Formula	Space group	Case	Method	Remark	Result
lanthanum iridium hydride LaIrH6	R-3m, rhombohedral	Ce_La defect, 1 of 4 replaced	PBEsol+SOC	doubtful	total magnetization of the cell 0.945 μB; largest on-site spin moment 0.887 μB
PbMgSSe	P2/m, monoclinic	-	DFT (PBEsol)	-	formation energy from the elements -0.90 eV/atom
Pb4STe2Se	I4/mmm, tetragonal	-	DFT (PBEsol)	-	average volume per atom 30.4 A^3/atom
nickel tin oxide NiSnO3	R3c, rhombohedral	Fe_Ni defect, 1 of 8 replaced	HSE06 hybrid DFT	-	theoretical widest DOS gap near the Fermi level EF 1.438 eV; theoretical energy of the lowest unoccupied state relative to the highest occupied state 0.717 eV; total magnetization of the cell 2.001 μB; largest on-site spin moment 3.640 μB